DFT results

SnPb2Si13 [P-42m], +2.4% biaxial strain in the (001) plane, other dimensions held; GFN1-xTB (tight binding); strain energy Es: 12.80 meV per atom; mean biaxial stress (tension positive): 3.211 GPa
TiAlO3 [Pnma, #62], +3% [010] uniaxial strain, lateral dimensions fixed; SevenNet-0 (machine-learned potential); strain energy Es: 5.251 meV per atom; applied uniaxial stress (σ > 0 for tension): 5.759 GPa
CoNiP [P4/nmm, #129], -3% equibiaxial strain in (100); r²SCAN (remark: doubtful); strain energy Es: 25.76 meV per atom
HfO2 [P42/nmc, #137], uniaxial [110] strain of -1.6%; r²SCAN; strain energy Es: 4.384 meV per atom; applied uniaxial stress (σ > 0 for tension): -7.731 GPa
Pb3STeSe [C2/m, #12], -2.4% equibiaxial strain in (100); MACE-MPA-0 (machine-learned potential); strain energy Es: 6.058 meV per atom; mean biaxial stress (tension positive): -1.319 GPa
Na2VS2F [C2/m], +2.25% shear strain between [010] and [100]; HSE06; strain energy Es: 1.001 meV per atom; shear stress: 0.866 GPa
Y2WMoGe2C [Cm, #8], uniaxial [001] strain of +1.5%; r²SCAN; strain energy Es: 1.875 meV per atom; applied uniaxial stress (σ > 0 for tension): 2.298 GPa
Li2TeCl6 [P-31m, #162], uniaxial [1-100] strain of +3%; r2SCAN+D3(BJ); strain energy Es: 2.459 meV per atom; applied uniaxial stress (σ > 0 for tension): 1.173 GPa
HgI [I4/mmm, #139], -1% equibiaxial strain in (001); vdW-DF-cx (remark: doubtful: it relaxed to a cell whose proportions differ from the given one's by over 8%); strain energy Es: 0.897 meV per atom; mean biaxial stress (tension positive): -0.461 GPa
Ba3SrGe2O6 [P-3m1], -1% biaxial strain in the (10-10) plane; PET-OMat-S (machine-learned potential); strain energy Es: -0.314 meV per atom; mean biaxial stress (tension positive): -0.293 GPa
MgZrCo2 [Fm-3m, #225], +3% equibiaxial strain in (110); PET-OMat-S (machine-learned potential); strain energy Es: 17.56 meV per atom; mean biaxial stress (tension positive): 5.976 GPa
Hg6ZnCd5Se4Te8 [Fmm2, #42], [100], [010] shear strain component = +3.6%; r²SCAN; strain energy Es: 1.216 meV per atom; shear stress: 0.332 GPa
Fe5PtCoNi3 [P4mm, #99], -0.8% equibiaxial strain in (001); MACE-MPA-0 (machine-learned potential); strain energy Es: 0.786 meV per atom; mean biaxial stress (tension positive): -1.335 GPa
Cd4ZnS5 [I-4m2, #119], -0.8% equibiaxial strain in (001); LDA; strain energy Es: 0.595 meV per atom; mean biaxial stress (tension positive): -0.470 GPa
Si4Ge3Sn [Pmm2, #25], +1.5% equibiaxial strain in (010); r²SCAN; strain energy Es: 5.392 meV per atom; mean biaxial stress (tension positive): 2.605 GPa
X2-Sc2SiO5 [C2/c, #15], +0.75% equibiaxial strain in (001); PET-MAD-S 1.6+D3(BJ) (machine-learned potential); strain energy Es: 1.012 meV per atom; mean biaxial stress (tension positive): 1.822 GPa